- Ca4MgNbO6 (C2/m): DFT (r2SCAN) DOS near E$_{F}$ (about ±0.4 eV) 0.360 states/eV per atom, energy relative to the composition-weighted average of Mg$_{5}$NbO$_{6}$ and Ca$_{5}$NbO$_{6}$ in their C2/m forms 16.96 meV atom⁻¹
- Ba6Mg6In4GaGe (P-62m): PET-MAD-S 1.6 (machine-learned potential) elastic-constant Debye temperature T$_{D}$ 181.5 K
- Zr$_{6}$SiSb$_{2}$ (10$\bar{1}$0) surface (No. 189), 13.0 Å thick layer: optPBE-vdW DOS near E$_{F}$ (about ±0.2 eV) 0.833 states/eV per atom
- ordered Mg$_{0.6}$Zn$_{0.4}$ (100) surface (No. 71), 4.4 Å thick layer: HSE03 (remark: doubtful) DOS near E$_{F}$ (about ±0.2 eV) 0.345 states/eV per atom
- YZrCu2Ga2 (P-6m2): PET-OMat-S (machine-learned potential) lowest q = 0 optical phonon frequency ν$_{opt}$ (minus sign if imaginary) 76.09 cm^-1
- Ca$_{5}$Ga$_{3}$ (No. 69), Sr$_{\mathrm{Ca}}$ (4-fold site), sublattice concentration 1/20: HSE12s DOS near E$_{F}$ (about ±0.4 eV) 0.587 states/eV per atom
- Li$_{2}$HOCl (No. 99): r2SCAN+D3(BJ) electron effective mass m* 0.51 m_e
- H$_{8}$CdCuO$_{4}$Cl$_{4}$ (No. 2), Br$_{\mathrm{Cl}}$ (2-fold site), sublattice concentration 1/12: DFT-LDA max. atomic spin moment m$_{s}$ 0.502 μ_B
- Ti$_{2}$CoCu$_{3}$Al$_{2}$ (No. 6), Zn$_{\mathrm{Al}}$ (5-fold site), sublattice concentration 1/8: rev-vdW-DF2 DOS near E$_{F}$ (about ±0.4 eV) 0.706 states/eV per atom
- Fr$_{2}$MgF$_{4}$ (100) surface (No. 139), 8.4 Å thick layer: DFT (r2SCAN) ionization energy 6.17 eV
- ordered Sn$_{0.5}$Si$_{0.4}$Ge$_{0.1}$ (No. 8): SevenNet-0 (machine-learned potential) compression modulus 54 GPa
- Th$_{2}$Pd$_{2}$In (No. 127): DFT (r2SCAN) unit-cell parameter a 7.895 Å, c lattice constant 3.858 Å
- NiCuTe (110) surface (No. 216), 4.1 Å thick layer: MACE-MPA-0 (machine-learned potential) surface energy σ 0.57 J/m^2
- ScNiGa$_{4}$ (No. 11), In$_{\mathrm{Ga}}$ (2-fold site), sublattice concentration 1/16: DFT (PBEsol) energy of substitution 0.59 eV
- Gd$_{3}$Au$_{3}$Bi$_{4}$ (No. 220), Si$_{\mathrm{Bi}}$, sublattice concentration 1/16: DFT (PBEsol) unit-cell parameter a 10.02 Å, average nearest-neighbor distance at the 3-coordinate dopant site 2.500 Å, relative change in mean atomic volume -1.085 %
- InMnF$_{3}$ (100) surface (No. 12), 16.2 Å thick layer: DFT (r2SCAN) (remark: not the ground state) E$_{vac}$ − E$_{CBM}$ 2.75 eV
- ReCl$_{2}$Br$_{2}$ (No. 71), neutral Cl$_{\mathrm{Br}}$ (site 1 of 2), 30-site supercell: r2SCAN+D3(BJ) calculated largest energy gap near the Fermi level 1.244 eV, calculated energy gap between occupied and unoccupied states 1.244 eV
- Sc$_{2}$InAlN$_{4}$ (No. 123), neutral V$_{\mathrm{Sc}}$, 32-atom supercell, elemental reference states: hybrid DFT (HSE06) (remark: doubtful: it includes the strain energy of another functional's geometry) energy of formation 10.73 eV
- Rh2O3(II)-type aluminium oxide, Se$_{\mathrm{O}}$ (site 1 of 2), sublattice concentration 1/24: hybrid DFT (HSE06) unit-cell parameter a 7.070 Å, b 4.862 Å, c lattice constant 5.128 Å, average nearest-neighbor distance at the 4-coordinate dopant site 2.233 Å, relative change in mean atomic volume 6.529 %
- Cu$_{2}$SiSeTe$_{2}$ (No. 36): PBEsol+D3 average volume per atom 23.0 Å³/atom
- Ba$_{2}$Ga$_{3}$Si (11$\bar{2}$0) surface (No. 187), 6.5 Å thick layer: DFT (r2SCAN) DOS near E$_{F}$ (about ±0.2 eV) 0.675 states/eV per atom
- Cu$_{2}$InSn (100) surface (No. 59), 8.1 Å thick layer: rMS-RPBEl (remark: doubtful: it includes the strain energy of another functional's geometry) surface energy σ 0.88 J/m^2
- CdZnSeTe (No. 24), neutral V$_{\mathrm{Se}}$ (site 1 of 2), 32-atom supercell, elemental reference states: PET-OMat-S (machine-learned potential) energy of formation 2.79 eV
- V$_{3}$MnGa$_{2}$C$_{2}$ (No. 156), neutral Vac$_{\mathrm{Mn}}$, 32-atom supercell, elemental reference states: r2SCAN+rVV10 (remark: doubtful: it includes the strain energy of another functional's geometry) energy of formation 2.62 eV